DFT results

| Crystal | Symmetry | Case | Functional | Remark | ΔE_f [eV/atom] | expt. |
|---|---|---|---|---|---|---|
| LiBGeO4 | I-4 | - | SevenNet-0+D3(BJ) (machine-learned potential) | - | -2.19 | - |
| W5Mo2 | Fmmm | - | GGA-PBEsol | - | 0.00 | - |
| TiSn3S7Se | Cm | nanosheet, thickness 1 layer | PET-OMat-S+D3(BJ) (machine-learned potential) | - | -0.60 | - |
| Fe5Co2Ni3 | P4/mmm | - | GGA-PBEsol | - | 0.00 | - |
| Cs2NaAlH6 | Fm-3m | - | GGA-PBEsol | - | -0.29 | - |
| LiNbS3 | R-3 | - | SevenNet-l3i5 (machine-learned potential) | - | -0.98 | - |
| Ni3Si | Pm-3m | - | GGA-PBEsol | - | -0.53 | formation enthalpy = -35.5 kcal/mol (β', cubic) |
| MgTi2O4 | Cmcm | - | GGA-PBEsol | doubtful: it includes the strain energy of another functional's geometry | -2.93 | - |
| NaLaZrTiO6 | P2/m | - | PW91 | doubtful: it includes the strain energy of another functional's geometry | -3.21 | - |
| W3Mo2Si10 | Fmmm | - | AM05 | doubtful: it includes the strain energy of another functional's geometry | -0.56 | - |
| sidorenkite (Na3MnCPO7) | - | - | GGA-PBEsol | - | -1.93 | - |
| Li2Pd3SN8 | R-3m | - | GGA-PBE | - | 0.85 | - |
| ordered Hf0.125Zr0.125Ti0.75O2 | Pmmm | - | r²SCAN | - | -3.45 | - |
| Co3Pd | Pmmm | - | MACE-MPA-0 (machine-learned potential) | - | 0.06 | - |
| CrPS4 | C2/m | sheet, 1 layer | rev-vdW-DF2 | - | -0.47 | - |
| CdZn2O3 | R3 | - | GGA-PBE | - | -1.26 | - |
| HfZr2Ta3N6 | P-62m | - | GGA-PBE | - | -1.35 | - |
| Co4Pd3 | C2/m | - | rVV10 | doubtful: it includes the strain energy of another functional's geometry | 0.10 | - |
| ZrSnS2Se2 | Pm | - | LDA | doubtful: it includes the strain energy of another functional's geometry | -0.90 | - |
| AuCuIn8 | C222 | - | GGA-PBEsol | - | -0.06 | - |
| Mg3Al2N4 | C2/c | - | PBE+D3 | doubtful: it includes the strain energy of another functional's geometry | -1.06 | - |
| PtNi3Al4 | P4/mmm | - | LDA | doubtful: it includes the strain energy of another functional's geometry | -0.77 | - |
| ordered In0.5Ga0.5S | Pmn2_1 | - | GGA-PBEsol | - | -0.55 | - |
| Al4BAs5 | Imm2 | - | LDA | doubtful: it includes the strain energy of another functional's geometry | -0.28 | - |
| ZrTe2 | P-3m1 | nanosheet, thickness 1 layer | rSCAN | doubtful: it includes the strain energy of another functional's geometry | -1.02 | - |
| ordered SrHf0.5Ti0.5O3 | Fm-3m | - | GGA-PBE | - | -3.20 | - |
| K5AuAsP | P6_3mc | - | PET-OMAD-S (machine-learned potential) | - | -0.40 | - |
| rock-salt MgO | - | - | SevenNet-l3i5 (machine-learned potential) | - | -2.70 | formation enthalpy = -601.6 kJ/mol |
| ordered Mg0.5Cd0.5Te0.5S0.5 | Cm | - | PET-MAD-S 1.6+D3(BJ) (machine-learned potential) | - | -1.02 | - |
| Janus PtSSe | P3m1 | - | GGA-PBEsol | doubtful: it includes the strain energy of another functional's geometry | -0.41 | - |
| rock-salt TiN | Fm-3m | - | LDA | - | -2.27 | formation enthalpy = -336.6 kJ/mol, or -1.744 eV/atom (NaCl type) |
| Al2InF9 | P-3m1 | - | PET-MAD-S 1.6 (machine-learned potential) | - | -3.50 | - |